At the r2SCAN+U+rVV10 level, Ti3SeCl7 [P3, no. 143] (T/K = 600) shows a lattice contribution to the thermal conductivity of 1.5 W/(m K), a lattice thermal conductivity κ_pure of isotopically pure material of 1.5 W/(m K), a lattice thermal conductivity of a polycrystal with 100 nm grains of 1.3 W/(m K), a thermal diffusivity α (lattice only) of 0.89 mm²/s, a ρc_v of 1.71 MJ/(m³ K) and a heat-capacity-weighted mean anharmonic linewidth relative to frequency (%) of 4.2. At the r²SCAN level, Tb3CuSiS7 [P63, no. 173] (T/K = 300) shows a lattice contribution to the thermal conductivity of 2.2 W/(m K), a lattice thermal conductivity κ_pure of isotopically pure material of 2.3 W/(m K), a lattice thermal conductivity of a polycrystal with 100 nm grains of 1.5 W/(m K), a thermal diffusivity α (lattice only) of 1.2 mm²/s, a ρc_v of 1.83 MJ/(m³ K) and a heat-capacity-weighted mean anharmonic linewidth relative to frequency (%) of 1.6.